Calculated properties

| Crystal | Symmetry | System | Theory | Calculated band gap [eV] |
|---|---|---|---|---|
| CdB₂GeO₆ | R3̄ | - | evGW0@r2SCAN | 6.17 |
| Ca₄As₂BrI | R3̄m | - | PBEsol | 1.34 |
| TiF (titanium fluoride) | R3̄m | - | HSE06+D3(BJ) | 0.00 |
| CoFBr | P2₁/m | - | PBEsol+DMFT | 4.26 |
| ordered Cd₀.₂Zn₀.₈O | R3m | - | revPBE0+SOC | 2.45 |
| L12 CoPt₃ | - | ε_biax = +1.5% in the (001) plane | HSE06 | 0.00 |
| TiZr2Al | I4/mmm | - | HSE06 | 0.00 |
| Ga2S2Te | I41md | - | HSE03 | 2.83 |
| MgTi2W | P4/mmm | - | HSE06 | 0.00 |
| Mo₂SSe₂Te | Pm | under biaxial strain of +2% in the (001) plane, other dimensions fixed | LDA | 0.61 |
| Au₃Cu₂ intermetallic | C2/m | - | optB88-vdW | 0.00 |
| Ti3GaC | Cmcm | -1.6% uniaxial strain along [001] | r2SCAN+SOC | 0.00 |
| ScHfCo4 | F-43m | - | PBEsol+DMFT | 0.00 |
| CaO₂ (calcium oxide) | C2/c | ε_biax = -4.5% in the (001) plane | r2SCANh | 4.69 |
| GaSnSe (gallium tin selenide) | C2/m | - | HSE06+D3(BJ) | 0.00 |
| BaPdInZn₂ intermetallic | I4mm | with the lattice vectors of BaPdInSn₂ | HSE06 | 0.00 |
| Mg₂Al₂S₂Se₃ | P3̄m1 | - | HSE06+D3 | 2.44 |
| HgZn₂Te₃ (mercury zinc telluride) | P3m1 | +1.2% [11̄00]/[112̄0] shear strain | DD-PBE0 | 0.74 |
| BeZn₂STe₂ | P6₃mc | ε_biax = +3% in the (112̄0) plane | TASK | 1.42 |
| NaAgYInI₆ | R3 | ε_biax = -2% in the (0001) plane | rev-vdW-DF2 | 2.35 |
| AlBPSb | P3m1 | under biaxial strain of +2% in the (0001) plane, other dimensions fixed | HSE06 | 1.35 |
| BeZnTe₂ (beryllium zinc telluride) | Pmn2₁ | under uniaxial strain of -1.2% in the [001] direction | PBEsol | 1.73 |
| In3NAsSb | Cm | - | HSE06 | 0.00 |
| KRhTe₂ (potassium rhodium telluride) | R3̄m | - | WC | 0.44 |